Simulation summary

- monoclinic H$_2$LaO$_4$Yb (No. 6): r²SCAN+rVV10 (remark: 4f levels left out) theoretical energy gap 4.25 eV
- S$_2$Sb$_2$Se, 2D form, in-plane strain: +1.5%, biaxial: PBEsol+D3(BJ) conduction-band effective mass 0.22 m₀
- Fe2B3 (Cmcm): MACE-MPA-0 (machine-learned potential) volume per atom 7.4 A^3/atom
- monoclinic Mo$_3$SSe$_7$W (No. 6): rev-vdW-DF2 ΔH$_f$ -0.70 eV per atom
- trigonal CNbZr (No. 164), external pressure of 10 GPa: r2SCAN meta-GGA unit-cell edge length a 3.164 Å, cell length c 20.48 Å, theoretical density 7.338 g/cm^3, avg. NN distance r$_{NN}$ 2.215 Å, distance from carbon to the closest atom in its first coordination shell 2.174 Å, longest C–neighbour distance in the first coordination sphere 2.280 Å
- monoclinic Mg$_2$O$_3$Sn (No. 10): MACE-MPA-0 (machine-learned potential) ΔH$_f$ -1.99 eV per atom
- orthorhombic AsW (No. 62), (001) plane strained biaxially by +3%, remaining dimensions unchanged: r2SCAN meta-GGA density of states N(E) averaged over approximately E$_F$ ± 0.2 eV 0.430 states/eV per atom, strain energy 30.39 meV/atom, average in-plane normal stress (+ tensile, − compressive) 8.839 GPa
- Rh2Pt3Cu2 (R3m), at 16 GPa: DFT (PBEsol) density of states N(E) averaged over approximately E$_F$ ± 0.2 eV 1.163 states/eV per atom
- AlB2-type chromium diboride (No. 191), (0001) plane strained biaxially by +3%, remaining dimensions unchanged: DFT-LDA net magnetization 0.08 μB per atom
- cubic Ac$_2$NaOsSe$_6$ (No. 225): PBEsol+SOC density of states N(E) averaged over approximately E$_F$ ± 0.2 eV 0.888 states/eV per atom
- rhombohedral CdHg$_3$Se$_4$ (No. 160): LAK volume per atom 31.2 A^3/atom
- tetragonal CCrFe$_2$Sn (No. 123), (001) plane strained biaxially by +2%, remaining dimensions unchanged: r²SCAN+SOC density of states N(E) averaged over approximately E$_F$ ± 0.2 eV 0.797 states/eV per atom, largest atomic spin magnetic moment 1.979 Bohr magnetons, magnitude of the largest atomic orbital magnetic moment 0.042 Bohr magnetons
- MoCuO4 (Cmmm): r2SCAN meta-GGA ΔH$_f$ -1.54 eV per atom [measured: MoCuO4 (P-1): formation enthalpy = -225 kcal/mol (298 K)]
- cubic WO$_2$ (tungsten dioxide) (No. 225): rev-vdW-DF2 ⟨v$_F$⟩ 2.014 10⁵ m/s
- tetragonal LuN$_2$Zr (No. 123): PET-OMat-S (machine-learned potential) elastic stiffness constant C$_{44}$ 139.9 GPa, isotropic Poisson ratio (VRH) 0.209, speed of sound (longitudinal, polycrystalline) 6.489 km s⁻¹, transverse sound velocity v$_t$ of the polycrystalline aggregate 3.937 km s⁻¹, Debye characteristic temperature from elastic data 556.0 K
- rhombohedral BiLaSbY (No. 160), ε_[11$\bar{2}$0] = -2%, uniaxial: r²SCAN+D3(BJ)-ATM+SOC density of states N(E) averaged over approximately E$_F$ ± 0.2 eV 0.138 states/eV per atom
- orthorhombic Al$_2$B$_2$Fe$_2$Ni (No. 65): SevenNet-l3i5 (machine-learned potential) lowest zone-centre optic mode frequency (negative when imaginary) 104.8 cm-1
- monoclinic Br$_4$P$_3$SbZn$_4$ (No. 8), in the Zn$_4$SbP$_3$I$_4$ lattice: rev-vdW-DF2 theoretical energy gap 0.00 eV
- orthorhombic HfNiPb (No. 62): BLYP density of states N(E) averaged over approximately E$_F$ ± 0.4 eV 0.584 states/eV per atom
- NiGeSe2 (P4/nmm): rev-vdW-DF2 volume per atom 21.0 A^3/atom
- ScNb2O6 (P21), +2% uniaxial strain along [100]: r2SCAN meta-GGA longest Nb–neighbour distance in the first coordination sphere 2.080 Å, average lateral strain -0.764 %
- trigonal Fr$_2$H$_6$Sn (No. 164): r2SCAN meta-GGA Debye characteristic temperature from elastic data 165.3 K
- rhombohedral KRhSe$_2$ (No. 166): DFT-LDA orientationally averaged effective hole mass (harmonic average) 1.187 m₀
- orthorhombic Ni$_3$PdPtY (No. 74): SevenNet-0 (machine-learned potential) lowest zone-centre optic mode frequency (negative when imaginary) 12.50 cm-1
- tetragonal CoFe$_4$Pt$_3$ (No. 123): r2SCAN meta-GGA density of states N(E) averaged over approximately E$_F$ ± 0.2 eV 0.541 states/eV per atom, degree of spin polarisation around E$_F$ -54.38 %, largest atomic spin magnetic moment 3.310 Bohr magnetons
- cubic AuRh$_7$ (No. 225), uniaxial [110] strain of +2.4%, laterally clamped: r2SCAN meta-GGA density of states N(E) averaged over approximately E$_F$ ± 0.2 eV 1.655 states/eV per atom, uniaxial tensile stress (negative in compression) 9.256 GPa
- monoclinic Fe$_2$Mn$_2$Pt$_3$ (No. 12): DFT (PBEsol) (remark: not the ground state) theoretical density 14.04 g/cm^3, avg. NN distance r$_{NN}$ 2.570 Å, unit-cell edge length a 9.158 Å, b-axis lattice constant 2.757 Å, cell length c 7.570 Å, ∠(a, c) of the conventional cell 92.99 deg
- tetragonal BiIn$_2$S (No. 123): r²SCAN+SOC density of states N(E) averaged over approximately E$_F$ ± 0.2 eV 0.348 states/eV per atom, ⟨v$_F$⟩ 8.635 10⁵ m/s
- CuGeF6 (P-31c): DFT (PBEsol) largest atomic spin magnetic moment 0.775 Bohr magnetons
- monoclinic AgAu$_6$Ti (No. 12): optPBE-vdW volume per atom 17.9 A^3/atom
- hexagonal Mo$_2$S$_8$TiZr (No. 187): HSE06+D3(BJ) density of states N(E) averaged over approximately E$_F$ ± 0.4 eV 0.195 states/eV per atom
- monoclinic AlFe$_4$GaLa$_4$ (No. 5): r2SCAN meta-GGA (remark: doubtful) ΔH$_f$ 0.00 eV per atom